DFT results

- Sn5Te7 [P-3m1], In substituting for Sn (site 2 of 3), 1 in 15: r²SCAN+rVV10 density of states N(E) averaged over approximately E_F ± 0.4 eV 0.449 states/eV per atom